We ran HISS on the (110) surface of Pt3Si (C2/m) (13.6 Å film) and found that its calculated bandgap is 0.00 eV.

We ran MS-B86bl on HfPtSe3Te (C2/m) and found that its calculated bandgap is 0.00 eV.

When the (11-20) face of SrAu6Si (R-3m) (film thickness 10.1 Å) is calculated with vdW-DF, the calculated bandgap is 0.00 eV.

When the (001) face of RbTlAu2I4 (I222) (film thickness 8.7 Å) is calculated with r2SCAN, the calculated bandgap is 3.00 eV.